Simulation summary

r²SCAN predicts that Be1 Os1 W1 [No. 46] has a rigidity modulus of 176 GPa and a Young's modulus of 445 GPa.
r²SCAN gives Cu1 Pt2 Sn1 [No. 123] a rigidity modulus of 62 GPa and a Young's modulus of 168 GPa.